First-principles data

Compound; Case; Method; Remark; Shortest adsorbate–surface H–F distance (H of the adsorbate, F of the surface) [angstrom]; Precursor Ru height relative to the top of the undisturbed layer (highest heavy atom) [angstrom]; Bader net charge of the adsorbate [e]
amorphous Al2O3 surface with 7.2 F atoms per nm²; "bis(ethylcyclopentadienyl)ruthenium adsorbed on a full inhibitor layer of (dimethylamino)trimethylsilane (bound by SiMe3(NMe2) → SiMe3(NMe2)*; 0.9 per nm²), 1.11 nm² of surface per supercell"; r²SCAN+rVV10; "crowded by its periodic images; one patch of a glass that a learned potential made; the slab has a lower form"; 2.26; -1.1; 0.03